Computed values

N₄Zr₃ (Cmmm, #65) by r2SCAN meta-GGA => heat of formation -1.58 eV/atom
La3Te3S (R3c), (01-12) surface by r2SCAN+rVV10 => specific surface energy 0.67 J/m²
Ca₂Sb₆Th₃Y (C2/m, #12), temperature: 1200 by PET-MAD, by classical dynamics at 300 K => linear thermal expansivity at 300 K by molecular dynamics using a universal machine-learned force field 10.8 ×10⁻⁶ K⁻¹
Co3BeAl2 (P-3m1) by r2SCAN meta-GGA => heat of formation -0.39 eV/atom